First-principles data

compound  space group  method  phonon contribution to the Helmholtz free energy (T = 50 K) [meV atom⁻¹]  phonon contribution to the Helmholtz free energy (T = 100 K) [meV atom⁻¹]  phonon contribution to the Helmholtz free energy (T = 200 K) [meV atom⁻¹]  phonon contribution to the Helmholtz free energy (T = 298 K) [meV atom⁻¹]  phonon contribution to the Helmholtz free energy (T = 600 K) [meV atom⁻¹]  phonon contribution to the Helmholtz free energy (T = 1000 K) [meV atom⁻¹]
cubic holmium hydride oxide  F-43m, #216  r2SCAN meta-GGA  103  101  93  78  4  -144
triclinic MnO7P2  P-1, #2  r²SCAN+U  100  99  94  83  19  -115
HoCoC2  Amm2  r2SCAN meta-GGA  75  73  63  46  -42  -212
HT-lithium cobalt dioxide  -  r²SCAN+U  81  80  76  67  3  -134
Sr2LaSbO6  P21/c  r2SCAN meta-GGA  54  52  39  18  -84  -277
K3O(NO2)  I4cm  r2SCAN meta-GGA  51  46  26  -3  -133  -361
tetragonal HgMgSe4Zn2  I-42m, #121  r²SCAN+rVV10  27  21  -3  -38  -188  -446
orthorhombic Ba2Mn2O5  Imma, #74  r²SCAN+U  47  44  31  8  -102  -305